MgSc₅Ir₄ (110) surface (#123), 6.6 Å film by r2SCAN meta-GGA → surface formation energy 1.69 J/m²
B2 IrAl, Li dopant on an Ir site (LiIr), 1 in 16 by PET-OMat-S (machine-learned potential) → substitutional energy 0.95 eV
LiBaGaP₂ (#12) by DFT (PBEsol) → conduction-band effective mass 0.36 m0
Mg₄Sc₅Rh (#123) by PET-OMAD-S (machine-learned potential) → isotropic shear modulus μ (Hill approximation) 25.89 GPa, VRH Young's modulus 67.09 GPa, second-order elastic constant C11 86.45 GPa, second-order elastic constant C12 43.22 GPa, second-order elastic constant C13 48.65 GPa, second-order elastic constant C33 54.59 GPa
gittinsite (CaZrSi₂O₇), B dopant on a Si site (BSi), 1 in 6 by TASK → total spin magnetic moment of the cell 1 Bohr magnetons, maximum local spin moment 0.691 Bohr magnetons
Pd₉NiSn₂ (#123), Al dopant on a Sn site (AlSn), 1 in 4 by PBEsol+DMFT → largest long-lived d-shell local moment in the paramagnetic state 0.635 Bohr magnetons, maximum instantaneous local moment of a d shell 1.076 Bohr magnetons
Nb2Ta2VAl (C2/m) by SCAN → DOS near E_F (about ±0.4 eV) 0.929 states/eV per atom
Ba₂Cu₃BiO₆ (101) surface (#123), 3.7 Å film by r2SCAN meta-GGA → DOS near E_F (about ±0.2 eV) 1.203 states/eV per atom
Cs₂GeBr₆ (#225), neutral antisite Br on the Ge sublattice (BrGe), 36-atom cell, from the pure elements by DFT (PBEsol) → energy of formation 3.85 eV
LiMgInO₃ (#44) by r2SCAN meta-GGA → formation energy -2.33 eV per atom
V₄AlB₅ (#38) by SCAN (remark: doubtful: it includes the strain energy of another functional's geometry) → formation energy -0.61 eV per atom
rutile PbO₂, Rh dopant on a Pb site (RhPb), 1 in 8 by MACE-MPA-0+D3(BJ) (machine-learned potential) → substitutional energy 0.83 eV